Computed values

N dangling bond (backed by two Si) near the interface of Si3N4 on Si(001), 3.0 Å into the amorphous Si3N4 from interface 1, total charge 0, reaction: N-H + H′2 → N-H′ + HH′ by RPBE (remark: one path at one site in one model; the products have a lower arrangement; not checked against measurements) => E_final − [E(isolated neutral passivated site) + E(H2, gas)] 1.07 eV